Simulation summary

1. amorphous HfO<sub>2</sub> bearing 6.7 fluorine atoms per square nanometer, O atom (bonded to C, and to Hf of the surface; accepting an H bond from O) of intact adsorbed acetylacetone (enol), coverage 0.84 per nm²: HSE06 ΔSCF on r2SCAN+rVV10 geometries (remark: not checked against measurements; one small patch, and a learned potential made the glass; the surface is metastable, as it has a lower form) core-level shift (CLS) of O 1s with respect to O bound to C in the free acetylacetone molecule 1.21 eV
2. α-cristobalite SiO2(101) with 4.9 single silanols per nm², reaction O-H* + Cr(acac)3 → O-Cr(acac)2* + Hacac (first ligand exchange), 1.63 nm² cell: rev-vdW-DF2//r2SCAN+rVV10 (remark: not checked against measurements) energy cost of desorbing the gaseous product from the surface 1.21 eV